| compound | system | functional | remark | ⁷¹Ga C_Q [MHz] |
|---|---|---|---|---|
| amorphous InGaZnO4 with a low mass density of 5.24 g cm⁻³ | Ga atom (bonded to 5 O; to 4 O without the defect; 3.47 Å from the defect) at an O vacancy holding one H (charge -1; as H on metal; the missing O was bonded to 1 Ga and 2 Zn; nearest metals Zn at 1.3 Å, Zn at 1.6 Å, Ga at 1.7 Å, In at 3.1 Å and Zn at 3.5 Å) | HSE06 on r2SCAN geometries | such values missed their lab check; a learned potential made the glass; metals trap two of the electrons, and in HSE06 such forms are almost never as stable as charge +1 | -20.5 |